## Be2MgN2 (P-3m1, no. 164)
r2SCAN meta-GGA results
remark: without LO-TO splitting
maximum zone-center phonon frequency (no LO-TO splitting): 813 1/cm

## AgKCl2 (Cm, no. 8)
DFT (PBEsol) results
remark: without LO-TO splitting
maximum zone-center phonon frequency (no LO-TO splitting): 216 1/cm

## InNaTe2 (I4/mcm, no. 140)
PET-MAD-S 1.6 (machine-learned potential) results
remark: without LO-TO splitting
maximum zone-center phonon frequency (no LO-TO splitting): 189 1/cm

## NbN (Fm-3m, no. 225)
PET-OMat-S (machine-learned potential) results
remark: without LO-TO splitting
maximum zone-center phonon frequency (no LO-TO splitting): 329 1/cm

## Al3ScZn2O8 (R-3m, no. 166)
MACE-MPA-0 (machine-learned potential) results
remark: without LO-TO splitting
maximum zone-center phonon frequency (no LO-TO splitting): 683 1/cm

## HfTiS4 (P-3m1), +2% biaxial strain in the (0001) plane
DFT-LDA results
remark: without LO-TO splitting
maximum zone-center phonon frequency (no LO-TO splitting): 344 1/cm

## AlB3N2As2 (R3m, no. 160)
PET-OMat-S (machine-learned potential) results
remark: without LO-TO splitting
maximum zone-center phonon frequency (no LO-TO splitting): 902 1/cm

## ZnCdTe2 (P3m1, no. 156), (0001)-plane biaxial strain: +1.5%, cell clamped out of plane
bond-order (force field) results
remark: without LO-TO splitting
maximum zone-center phonon frequency (no LO-TO splitting): 219 1/cm

## Zn2SeS (P-4m2, no. 115)
Stillinger-Weber (force field) results
remark: without LO-TO splitting
maximum zone-center phonon frequency (no LO-TO splitting): 441 1/cm

## tetragonal SnO, (001) biaxial strain, ε = -1.6%
revPBE+D3(BJ) results
remark: without LO-TO splitting
maximum zone-center phonon frequency (no LO-TO splitting): 544 1/cm

## TiS2 (P-3m1, no. 164), (0001)-plane biaxial strain: +3%, cell clamped out of plane
GFN1-xTB (tight binding) results
remark: doubtful: it relaxed to a cell whose proportions differ from the given one's by over 8%; without LO-TO splitting
maximum zone-center phonon frequency (no LO-TO splitting): 297 1/cm

## TaWAl6 (P4/mmm)
r2SCAN meta-GGA results
remark: without LO-TO splitting
maximum zone-center phonon frequency (no LO-TO splitting): 379 1/cm

## SnSe2, nanosheet, biaxially strained in plane by +3%
PET-OMAD-S (machine-learned potential) results
remark: without LO-TO splitting
maximum zone-center phonon frequency (no LO-TO splitting): 242 1/cm

## GeBiSbS4 (I-4m2, no. 119)
MACE-MPA-0 (machine-learned potential) results
remark: without LO-TO splitting
maximum zone-center phonon frequency (no LO-TO splitting): 237 1/cm

## trigonal Se (P3121), +1% biaxial strain in the (0001) plane
MACE-MPA-0+D3(BJ) (machine-learned potential) results
remark: without LO-TO splitting
maximum zone-center phonon frequency (no LO-TO splitting): 209 1/cm
lab value: unstrained Se (trigonal, P3121): highest zone-centre phonon = 29.5 meV (A1 mode, Raman)

## HgZnSeTe (R3m, no. 160)
Stillinger-Weber (force field) results
remark: without LO-TO splitting
maximum zone-center phonon frequency (no LO-TO splitting): 306 1/cm